Formula; Symmetry; Case; Functional; Remark; E_surf [J m-2]
(101)-oriented monoclinic Os2Ga5Si surface; Pc; -; r²SCAN; -; 1.22
(01-18)-oriented rhombohedral InSn4Te2 surface; R3m; -; r²SCAN; may be polar; 0.47
(110)-oriented orthorhombic K2InNbO5 surface; Ima2; -; r²SCAN; may be polar; 0.61
CuHf2N3; R-3m; (0001) surface; r²SCAN; -; 1.41
(0001)-oriented rhombohedral Sr2BeSi surface; R3m; -; r²SCAN; -; 0.41
(3-1-21)-oriented rhombohedral MgBe2(PO4)2 surface; R3; -; r²SCAN; -; 0.92
(111)-oriented cubic Mn2NbGa surface; Fm-3m; -; r²SCAN; -; 1.50
(001)-oriented tetragonal CaCu2O4 surface; I4_1/a; -; r²SCAN+U+rVV10; -; 1.65
CaPbLaOF5; P3m1; (0001) surface; r²SCAN; may be polar; 0.56
(100)-oriented tetragonal TiVC2 surface; I4_1/amd; -; r²SCAN; -; 1.49
Li4Ag11Al; I4/mmm; (110) surface; r²SCAN; -; 0.98
(21-30)-oriented hexagonal ThNi2Ir3 surface; P6/mmm; non-spin-polarized; r²SCAN; -; 2.43
Mo13N24; P-6m2; (0001) surface; r²SCAN+rVV10; -; 1.41
Fe(NO3)2; Pbca; (001) surface; r²SCAN+U+rVV10; -; 0.36
(001)-oriented monoclinic Ba4MnCu4Ga surface; P2/m; -; r²SCAN+rVV10; -; 0.34
Sc2Te3; R-3m; (0001) surface; r²SCAN+rVV10; -; 0.15
(100)-oriented cubic Ge53Te surface; F-43m; -; r²SCAN; -; 1.06
(102)-oriented tetragonal Ba5Bi2O2 surface; P4/mmm; -; r²SCAN+rVV10; -; 0.59
(100)-oriented monoclinic FePd6 surface; C2/m; -; r²SCAN; -; 1.88
(100)-oriented orthorhombic Zn3In2GaAs3Te3 surface; Pmm2; -; r²SCAN+rVV10; -; 0.61
ZrPt5Al; Cmmm; (010) surface; r²SCAN; -; 1.97
(10-10)-oriented hexagonal ScRhTe surface; P6_3mc; -; r²SCAN; -; 0.85
(0001)-oriented trigonal RePd2 surface; P-3m1; -; r²SCAN+rVV10; -; 1.83
(321)-oriented cubic Lu4Ge3 surface; I-43d; -; r²SCAN; -; 1.43
(101)-oriented tetragonal NaGaSe2 surface; I-42d; -; r²SCAN+rVV10; -; 0.48
(100)-oriented NbO-type tungsten mononitride surface; -; -; r²SCAN; -; 2.21
(010)-oriented orthorhombic Co2FeN3 surface; Imm2; -; r²SCAN; -; 1.39
(0001)-oriented rhombohedral Cu6Be17Ga surface; R3m; -; r²SCAN; -; 1.66
(112)-oriented monoclinic Ti5Ga2 surface; P2_1/m; -; GGA-PBEsol; -; 2.03
(100)-oriented orthorhombic Zr2GaSi3 surface; Pmma; -; r²SCAN; -; 1.65
(20-21)-oriented hexagonal Sc2GeSe surface; P6_3/mmc; -; r²SCAN; -; 1.07
(100)-oriented monoclinic Na2(NH3)H2 surface; Cm; -; r²SCAN+rVV10; perhaps lowered by a distortion; 0.34